DFT results

Cs<sub>3</sub>AuGe<sub>4</sub> (110) (space group #59) / r²SCAN (remark: on (110), C next to Cs, H to Cs and Ge) / r²SCAN barrier height E<sub>b</sub> for dissociative chemisorption of gaseous CH<sub>4</sub>: 1.957 eV / DFT-r2SCAN energy of side-by-side CH<sub>4</sub> dissociation products: 1.49 eV / r2SCAN TS energy for CH<sub>4</sub> dissociation relative to the gas-phase molecule and clean surface: 1.96 eV
Sc2GeN (space group P63/mmc) / r2SCAN+rVV10 / calculated band-gap energy: 0.0 eV
Ba<sub>2</sub>ZnTeO<sub>6</sub> (space group #225) / G₀W₀@r2SCAN (with r2SCAN's spin-orbit coupling added) / calculated minimum direct band gap (G0W0+SOC): 3.17 eV / calculated difference between the direct and fundamental band gaps (G0W0+SOC): 0.00 eV
Ce<sub>2</sub>CoSb<sub>4</sub> (space group #115) / r2SCAN+rVV10 / maximum on-site magnetic moment: 1.46 μB / magnetization: 0.00 T / abs(P(E<sub>F</sub>)): 0.00 % / magnetic energy difference ΔE = E<sub>other</sub> − E<sub>FM</sub> (lowest-energy other order): -26 meV per magnetic atom
Ga<sub>4</sub>SnSb<sub>2</sub>Se (space group #121), Sb-site C (C<sub>Sb</sub>) / a hydrogen-like model (on r2SCAN+rVV10's band mass) (remark: a hydrogen-like estimate) / acceptor ionization energy ΔE<sub>A</sub> from the valence band edge: 0.02 eV / ionization energy of the deepest defect level, measured from the nearer band edge: 0.02 eV
Nb<sub>4</sub>Ga<sub>2</sub>C (space group #216) / r²SCAN / magnetic moment: 0.0 μB per atom
TcIr<sub>3</sub> (0001) (space group #194) / the study of adsorption in BEEF-vdW (on RPBE's structures) / BEEF-vdW ensemble uncertainty in the O adsorption energy: 0.32 eV / standard deviation σ<sub>BEEF</sub> of the binding energy of adsorbed CO: 0.12 eV / BEEF-vdW ensemble uncertainty in the adsorption energy difference between O and CO: 0.40 eV
Ta<sub>4</sub>NbRe<sub>3</sub> (space group #47) / revTPSS / formation energy: -0.3 eV per atom